Simulation summary

NdRhSe3 (space group Cmcm, no. 63) / r2SCAN / bulk elastic modulus 95 GPa
CuIn4Se6 (space group P1, no. 1) / r2SCAN / bulk elastic modulus 26 GPa